r2SCAN gives Ba at the Cs position in Cs2Li2HfSe4 [No. 21] (substituted fraction x = 1/8) a substitutional energy of 0.55 eV.
MACE-MPA-0 (machine-learned potential) gives Pd substituting for Ti in β-Al2TiO5 [Cmcm] (1 in 6) a substitutional energy of 8.69 eV.